Q: What does r²SCAN+D3(BJ) give for a chlorine dopant on an astatine site (site 1 of 2) in At₂FLa in R3m (1 out of 14)?
A: The lattice constant a is 4.306 Å, the lattice constant c is 24.50 Å, the mean distance from the doped site to its 6 nearest neighbours is 2.991 Å and the change in volume per atom is -0.726 %.